When a neutral tellurium-site vacancy (VTe) (next to 1 Be) in BeCd4Te5 (No. 44) (periodic cell with 30 atoms) is calculated with GW (G₀W₀@r²SCAN), the computed largest energy gap near the Fermi level is 1.865 eV and the computed highest occupied to lowest unoccupied eigenvalue gap is 1.865 eV.
We ran ωB97X on chlorine-site selenium (SeCl) (site 1 of 2) in CdCl6Na2Sn (No. 146) (1-in-24 replacement) (remark: doubtful) and found that its computed largest energy gap near the Fermi level is 5.587 eV.
When AgScTe2 (No. 164) is calculated with r²SCAN+SOC, the computed largest energy gap near the Fermi level is 0.220 eV and the computed highest occupied to lowest unoccupied eigenvalue gap is 0.220 eV.
When lead-site tin (SnPb) in O3PbRb2 (No. 62) (1-in-4 replacement) is calculated with DD-RSH-CAM, the computed largest energy gap near the Fermi level is 4.400 eV and the computed highest occupied to lowest unoccupied eigenvalue gap is 4.400 eV.
We ran LDA on BeO4Zn3 (No. 31) and found that its computed largest energy gap near the Fermi level is 1.677 eV and its computed highest occupied to lowest unoccupied eigenvalue gap is 1.677 eV.
We ran DD-RSH-CAM on Li2O4SiSr (No. 121) and found that its computed largest energy gap near the Fermi level is 8.978 eV and its computed highest occupied to lowest unoccupied eigenvalue gap is 8.978 eV.
When aluminum-site lead (PbAl) (site 1 of 2) in Al2CaO4 (No. 11) (1-in-8 replacement) is calculated with CAM-B3LYP (remark: doubtful), the computed largest energy gap near the Fermi level is 4.025 eV.
In experiments on undoped Al2Te3 (hexagonal, P63mc), the band gap is 2.3 eV. We ran r2SCAN on aluminum-site lead (PbAl) (site 2 of 2) in Al2Te3 (No. 9) (1-in-24 replacement) and found that its computed largest energy gap near the Fermi level is 1.396 eV and its computed highest occupied to lowest unoccupied eigenvalue gap is 0.000 eV.
When Al6BP7 (No. 160) is calculated with LDA, the computed largest energy gap near the Fermi level is 1.049 eV and the computed highest occupied to lowest unoccupied eigenvalue gap is 1.049 eV.
When Ge7Si (Pm) is calculated with B3PW91, the computed largest energy gap near the Fermi level is 1.093 eV and the computed highest occupied to lowest unoccupied eigenvalue gap is 1.093 eV.
When CdF6NiRb2 (No. 225) is calculated with HSE06 (remark: not the ground state), the computed largest energy gap near the Fermi level is 5.395 eV, the computed highest occupied to lowest unoccupied eigenvalue gap is 5.395 eV and the maximum local spin moment is 1.796 μ_B.
When ClLuO4W (No. 2) is calculated with HSE06, the computed largest energy gap near the Fermi level is 4.685 eV and the computed highest occupied to lowest unoccupied eigenvalue gap is 4.685 eV.
When Ba5Nb4O15 (P-3m1) is measured, the band gap is 3.85 eV (layered perovskite). We ran revM06 on hexagonal perovskite Ba5Nb4O15 and found that its computed largest energy gap near the Fermi level is 6.182 eV and its computed highest occupied to lowest unoccupied eigenvalue gap is 6.182 eV.
When Ge3N8SiSn2 (No. 160) is calculated with r²SCANh, the computed largest energy gap near the Fermi level is 2.730 eV and the computed highest occupied to lowest unoccupied eigenvalue gap is 2.730 eV.
When I substituting for Se (5-fold site) in KZrSe2F (P21/m) (1 in 16) is calculated with HSE06, the computed largest energy gap near the Fermi level is 1.867 eV and the computed highest occupied to lowest unoccupied eigenvalue gap is 0.000 eV.
When a neutral sulfur self-interstitial (S_{i}) in ordered Mg0.5Hg0.5S (No. 166) (periodic cell with 28 atoms) is calculated with DD-r²SCANH, the computed largest energy gap near the Fermi level is 2.433 eV and the computed highest occupied to lowest unoccupied eigenvalue gap is 2.433 eV.